{"compound": "Bi1 Li1 Sn1", "space_group": "F4̄3m", "method": "r2SCAN", "mean atomic volume [Å³/atom]": 26}
{"compound": "Cu1 Fe3 Sb12", "space_group": "R3̄", "method": "r2SCAN", "remark": "the magnetic order is undecided", "largest atomic magnetic moment [μ_B]": 1.63, "volume magnetization μ0M [T]": 0.03, "modulus of the electron spin polarization P(EF) [%]": 47, "energy of the lowest non-ferromagnetic order relative to the ferromagnetic state [meV per magnetic atom]": 2}
{"compound": "Fe2 Li1 N2", "space_group": "Cc", "method": "r2SCAN", "mean atomic volume [Å³/atom]": 11}
{"compound": "Cl5 Ni1 Rb2", "space_group": "P4/mmm", "method": "r²SCAN+U+rVV10", "mean atomic volume [Å³/atom]": 28}